First-principles data

a Si vacancy near the interface of HfO2 on Si(001), 0.3 Å into the Si from interface 1, the upper (001) face of Si against HfO2, at a site bonded to 2 O + 2 Si, Fermi level at the VBM of Si, against Si / DFT-r2SCAN (remark: one site in one model; not converged with the cell's size; not checked against measurements) / defect formation energy E_f for q = -3: 5.62 eV
amorphous InGaZnO4, O atom (bonded to 2 In, 1 Ga and 1 Zn; 3.39 Å from the defect) (the higher in coupling of 2 such) at an O vacancy (charge 0; the missing O was bonded to 1 In, 1 Ga and 2 Zn; nearest metals In at 1.7 Å, Zn at 1.9 Å, Zn at 2.1 Å, Ga at 2.6 Å and In at 3.3 Å) / LAK on r²SCAN geometries (remark: such values missed their lab check; a learned potential made the glass) / nuclear quadrupole coupling constant C_Q of ¹⁷O: 2.55 MHz
gas-phase reaction Ag(acnac) → Ag + acnac, acnac: 4-methylamino-3-penten-2-onato / a collision-limit estimate on r²SCAN-D4//PBE0-D3(BJ) (remark: not checked against measurements) / upper bound on log10(k∞/s⁻¹) at 200 °C: -6.0 / upper bound on log10(k∞/s⁻¹) at 300 °C: -2.0 / upper bound on log10(k∞/s⁻¹) at 400 °C: 0.8
gaseous Si(OH)2 / PBE0-D3(BJ) / d_min(Si-O), central atom to ligand: 1.642 Å / longest center-to-ligand Si-O distance: 1.663 Å / IAO atomic charge at the Si center: 0.90 e / net Bader charge on the Si center: 1.66 e
IrAl (Pm-3m, no. 221), freestanding 3.03 nm thick membrane with (111) surface orientation, made, 35-atomic-layer slab, Al termination on both surfaces, 300 K, current ∥ [1-21] / RPBE on rescaled r²SCAN geometries (remark: not checked against measurements) / ballistic conductance per unit width for a Fermi level shift of -0.2 eV: 14.2 G₀/nm / ballistic conductance per unit width for a Fermi level shift of -0.1 eV: 12.2 G₀/nm / ballistic conductance per unit width for a Fermi level shift of +0.1 eV: 11.8 G₀/nm / ballistic conductance per unit width for a Fermi level shift of +0.2 eV: 12.4 G₀/nm
amorphous Si3N4 surface with 4.3 NH2 nm⁻² and 4.3 NH nm⁻², reaction N-H* + MoOF4 → N-MoOF3* + HF, A = 1.16 nm² per cell / rev-vdW-DF2//r²SCAN+rVV10 (remark: not checked against measurements; its edge-sharing tetrahedra may be unusually reactive; one patch of a glass that a learned potential made; the slab has a lower form) / adsorbed-product state energy with respect to the isolated reactants: -0.85 eV / reaction energy from the separated reactants to the separated products: -0.32 eV / ΔEr for non-interacting reactants going to non-interacting products, with the surface annealed: -0.50 eV / reaction energy for desorption of the gaseous product: 0.54 eV
diamond cubic silicon (Fd-3m, no. 227), tantalum at a substitutional site, q = -1, S = 2/2, without phonon–carrier scattering, n_def = 1×10²⁰ cm⁻³ / PBEsol (partly with r²SCAN force constants) + T-matrix and Boltzmann transport (remark: the same calculation in r2SCAN missed its lab check on dopants that give free carriers; leaves out scattering by the defect's spin or reorientation; from a small supercell, whose images affect the defect strongly) / κL reduction at room temperature: 66 % / increase in inverse thermal conductivity at room temperature: 15 m K/kW
t-phase Hf0.5Zr0.5O2 (P42/nmc) doped with 6.25% V (cation-site basis) and 3.12% N (anion-site basis), zero external stress, random alloy modelled by one Hf15Zr15V2O62N2 SQS / DFT-r2SCAN (remark: not checked against measurements) / pseudocubic lattice parameter, shortest axis: 5.068 Å / intermediate edge length of the pseudocubic cell: 5.076 Å / longest edge of the pseudocubic cell: 5.245 Å
Nb(110) with 4.9 Cl per nm² on its terrace, etch step *NbO + *Cl → NbOCl(g) (the Nb is an adatom, and takes Cl from the terrace), 1.23 nm² cell / r²SCAN+rVV10 (remark: not checked against measurements) / surface reaction energy before product desorption: -0.14 eV
two-atom system of uncharged He and Cl in free space, lowest-energy state found, zero impact parameter, as a function of c.m. collision energy / scalar-relativistic CCSD(T) (remark: not checked against measurements) / minimum approach distance at an energy of 1 eV: 1.732 Å / minimum approach distance at an energy of 3 eV: 1.418 Å / minimum approach distance at an energy of 10 eV: 1.058 Å / minimum approach distance at an energy of 30 eV: 0.761 Å / minimum approach distance at an energy of 100 eV: 0.531 Å / minimum approach distance at an energy of 300 eV: 0.3495 Å
the gas-phase dissociative electron attachment e⁻ + MgCl(SMe) → MgCl⁻ + SMe / B2GP-PLYP-D3(BJ)//ωB97X-D3(BJ) (remark: not checked against measurements) / 0 K thermochemical limit for the reaction: 1.63 eV
EI fragmentation NiO + e⁻ → O⁺ + Ni + 2e⁻ in the gas phase / CCSD(T)//ωB97X-D3(BJ) (remark: not checked against measurements; some of this molecule's thresholds have a large triples correction) / 0 K thermochemical limit for the reaction: 17.58 eV
gas-phase dissociative electron attachment e⁻ + GeMe3(tBu) → GeMe2(tBu) + CH3⁻ / B2GP-PLYP-D3(BJ)//ωB97X-D3(BJ) (remark: not checked against measurements) / 0 K thermochemical limit for the reaction: 3.44 eV
MgZn2-type Cu2Cd, J ⟂ [-12-10] within the (10-10) surface plane, single crystal, Fuchs-Sondheimer-type diffuse surfaces with p = 0 / r²SCAN + a Boltzmann size-effect model (remark: not checked against measurements; its bulk resistivity comes from a calculation that missed its lab check) / resistivity of a 5 nm wide square wire at 295 K: 30.4 μΩ·cm / resistivity of a 10 nm wide square wire at 295 K: 19.2 μΩ·cm / resistivity of a 20 nm wide square wire at 295 K: 13.5 μΩ·cm
hydroxylated α-cristobalite SiO2(101) (single silanols, 4.9 OH/nm²), surface O atom (bonded to H and Si, and to Hf of the adsorbate; 0.2 Å below the adsorbate-free surface's top heavy atom) beside the adsorbed product of the step Al-O-H* + HfCl4 → Al-O-HfCl3* + HCl (earlier: AlMe3 monomer binds at O-H and loses Me as CH4, then H2O replaces the grafted group's Me with OH, releasing CH4 (twice)), adsorption density 0.61 nm⁻² / r²SCAN ΔSCF on r²SCAN+rVV10 geometries (remark: its lab check passed, but had no case like this; the product may have lower forms) / O 1s binding energy (referenced to the vacuum level of the adsorbate-free surface, calibrated to one measured line): 539.60 eV / O 1s core-level shift with respect to the substrate line: 1.63 eV / initial-state contribution to the O 1s core-level shift relative to the substrate peak: 1.66 eV / core-hole screening contribution to the O 1s BE shift relative to the substrate signal: -0.03 eV
HfSiO4 (I41/amd), vacancy of Hf next to a vacancy of O, charge -3, spin 1/2, about Cs symmetry, nucleus: Hf with 7 O at 1.97 to 2.28 Å, 3.11 Å from the atom with the most spin / DFT-HSE06 / N↑ − N↓ in the atom's Voronoi cell: 0.043 electrons / net p-electron spin within the atom's projector augmented-wave sphere: 0.001 electrons / integrated d spin density inside the atomic PAW sphere: 0.015 electrons